DFT results

| Compound | Space group | Case | Method | Theoretical VBM–CBM gap [eV] | observed |
|---|---|---|---|---|---|
| tantalum disulphide | R-3m | -2.4% biaxial strain in the (0001) plane, other dimensions held | rVV10 | 0.00 | - |
| Na3TaS4 | P-43m | - | HSE06 | 4.03 | - |
| ordered Sr0.5Ca0.5O | I41/amd | -1.5% uniaxial strain along [110] | WC | 3.33 | - |
| chalcopyrite magnesium silicon nitride | - | +4.5% uniaxial strain along [110], other dimensions held | WC | 3.35 | unstrained MgSiN2 (Pna21): band gap 5.6 eV (X-ray emission and absorption) |